First-principles data

We ran PBEsol+D3 on Li2La4AgAuO4Se4 (space group I-42m, No. 121) (remark: doubtful: it includes the strain energy of another functional's geometry) and found that its energy of mixing from LiLa2AgO2Se2 and LiLa2AuO2Se2 in the P-4m2 structure is -0.443 meV/atom.